DFT results

tetragonal IrMn₂Pd (space group P4/mmm, tetragonal) | DFT-PBE (remark: not the ground state) | mean atomic volume 14.7 Å³ per atom
tetragonal CuORb (space group I4/mmm, tetragonal) | RPBE | electron effective mass m* 0.54 m_e
LiPt3 (space group Pm-3m) | DFT-PBEsol | stiffness matrix element C44 126.9 GPa | Poisson's ratio (Voigt–Reuss–Hill average) 0.300 | vL (polycrystal) 4.434 km/s | transverse sound velocity vt of the polycrystalline aggregate 2.369 km/s | Debye characteristic temperature from elastic data 326.9 K
orthorhombic ClCoN₂Zr (space group F222, orthorhombic), +1.2% (001) biaxial strain | DFT-PBEsol | lattice constant a 5.100 angstrom | b-axis lattice constant 5.309 angstrom | c-axis lattice parameter 10.94 angstrom | density 4.789 g cm⁻³ | nearest-neighbor distance averaged over all atoms 1.991 angstrom | minimum first-shell distance around Co 1.776 angstrom